Simulation summary

Compound & Space group & System & Functional & Computed band gap [eV] \\
\hline
TaRh$_{2}$(001) & Pnma, No. 62 & slab thickness = 16.5 Å & HSE06 hybrid DFT & 0.00 \\